We ran r2SCAN meta-GGA on ordered Hf0.5Zr0.5Au (P4mm) and found that its NN Hf–Au separation is 2.85 Å and its NN Zr–Au separation is 2.87 Å.
We ran r2SCAN meta-GGA on Th7Rh3 (P6_3mc) and found that its NN Th–Rh separation is 2.86 Å.
We ran r2SCAN meta-GGA on Nb3B3C (Cmcm) and found that its B–B nearest-neighbor distance is 1.80 Å, its NN Nb–C separation is 2.13 Å and its NN Nb–B separation is 2.35 Å.
When gold(II) sulfate (AuSO4) (P-1) is calculated with r²SCAN+rVV10, the NN S–O separation is 1.43 Å and the NN Au–O separation is 2.01 Å.
When schafarzikite-type MgSb2O4 is calculated with r2SCAN meta-GGA, the NN Sb–O separation is 1.93 Å and the NN Mg–O separation is 2.06 Å.
We ran r2SCAN meta-GGA on CaY2S4 (Pnma) and found that its NN Y–S separation is 2.71 Å and its NN Ca–S separation is 2.88 Å.
We ran r2SCAN meta-GGA on Zr3TaC4 (Pm-3m) and found that its NN Ta–C separation is 2.32 Å and its NN Zr–C separation is 2.32 Å.
When Ti3GaC2 MAX phase is calculated with r2SCAN meta-GGA, the NN Ti–C separation is 2.07 Å and the NN Ti–Ga separation is 2.83 Å.
When CaBiO3 (P2_1/c) is calculated with r2SCAN meta-GGA, the NN Bi–O separation is 2.10 Å and the NN Ca–O separation is 2.33 Å.
When 3R-molybdenum sulfide selenide (R3m) is calculated with r²SCAN+rVV10, the NN Mo–S separation is 2.41 Å and the NN Mo–Se separation is 2.52 Å.
We ran r2SCAN meta-GGA on C15 uranium dialuminide and found that its Al–Al nearest-neighbor distance is 2.75 Å and its NN U–Al separation is 3.23 Å.
We ran r2SCAN meta-GGA on Mg2Ir3Sb (P-3m1) and found that its NN Mg–Ir separation is 2.67 Å and its NN Ir–Sb separation is 2.70 Å.
When digallium pentatelluride (Ga2Te5) (I4/m) is calculated with r²SCAN+rVV10, the NN Ga–Te separation is 2.64 Å and the Te–Te nearest-neighbor distance is 3.03 Å.
We ran r²SCAN+rVV10 on orthorhombic germanium selenide and found that its NN Ge–Se separation is 2.56 Å.
We ran r²SCAN+U on MgV4O10·4H2O (P-1) and found that its NN O–H separation is 0.97 Å, its NN V–O separation is 1.61 Å and its NN Mg–O separation is 2.01 Å.
We ran r²SCAN+rVV10 on HAsTeO5 (P21/c) and found that its NN H–O separation is 1.01 Å, its NN As–O separation is 1.67 Å and its NN Te–O separation is 1.90 Å.
We ran r²SCAN+rVV10 on Cd2GeCl6 (P-31m) and found that its NN Cd–Cl separation is 2.64 Å and its NN Ge–Cl separation is 2.68 Å.
When NiPdP (P-62m) is calculated with r2SCAN meta-GGA, the NN Ni–P separation is 2.27 Å and the NN Pd–P separation is 2.42 Å.
We ran r2SCAN meta-GGA on thortveitite-type Sc2Ge2O7 (C2/m) and found that its NN Ge–O separation is 1.72 Å and its NN Sc–O separation is 2.07 Å.
We ran r2SCAN meta-GGA on ilmenite-type LiNbO3 (R-3) and found that its NN Nb–O separation is 1.88 Å and its NN Li–O separation is 2.14 Å.
We ran r2SCAN meta-GGA on YMn2SiN (Cmcm) and found that its NN Mn–N separation is 1.88 Å, its NN Mn–Si separation is 2.41 Å and its NN Y–N separation is 2.53 Å.
We ran r2SCAN meta-GGA on YRh2B2C (I4/mmm) and found that its NN B–C separation is 1.49 Å, its NN Rh–B separation is 2.18 Å and its NN Y–C separation is 2.66 Å.
We ran r2SCAN meta-GGA on Sr4Fe3RuO12 (P4/mmm) and found that its NN Fe–O separation is 1.87 Å, its NN Ru–O separation is 1.92 Å and its NN Sr–O separation is 2.70 Å.
We ran r²SCAN+rVV10 on InSbS3 (Pnma) and found that its NN Sb–S separation is 2.53 Å and its NN In–S separation is 2.56 Å.
When ThCr2Si2-type BaRu2As2 (I4/mmm) is calculated with r2SCAN meta-GGA, the NN Ru–As separation is 2.42 Å and the NN Ba–As separation is 3.49 Å.
We ran r²SCAN+rVV10 on Bi3SCl7 (P3m1) and found that its NN Bi–S separation is 2.69 Å and its NN Bi–Cl separation is 2.73 Å.
We ran r2SCAN meta-GGA on Ca2CoReO6 (P2_1/c) and found that its NN Re–O separation is 1.88 Å, its NN Co–O separation is 2.05 Å and its NN Ca–O separation is 2.33 Å.
When Ca2Mg5Si8O22F2 (C2/m) is calculated with r2SCAN meta-GGA, the NN Si–O separation is 1.59 Å, the NN Mg–O separation is 2.01 Å, the NN Mg–F separation is 2.02 Å and the NN Ca–O separation is 2.32 Å.
When ErAgSe2 (P2_12_12_1) is calculated with r2SCAN meta-GGA, the NN Ag–Se separation is 2.71 Å and the NN Er–Se separation is 2.82 Å.
We ran r²SCAN+rVV10 on ZrTeS4 (C2/m) and found that its NN Zr–S separation is 2.58 Å and its NN Te–S separation is 2.63 Å.
When BaAgP (P6_3/mmc) is calculated with r²SCAN+rVV10, the NN Ag–P separation is 2.59 Å and the NN Ba–Ag separation is 3.41 Å.
We ran r2SCAN meta-GGA on Al3B28 (P1) and found that its B–B nearest-neighbor distance is 1.70 Å and its NN Al–B separation is 2.05 Å.